Computed values

M-phase (P21/c) ZrO<sub>2</sub> (001) film with 6 layers of metal ions and vacuum on both sides, 2×1 cell, bare, 1 Sn_Zr per 54 Å² cell, dopants in the second cation layer by PBEsol on r²SCAN+rVV10 geometries (remark: not checked against measurements) → solution energy (taking up rutile SnO2 and giving off monoclinic ZrO2) 0.326 eV per Sn, change on doping in the vacuum-level step (face near the dopants minus far face) 0.12 eV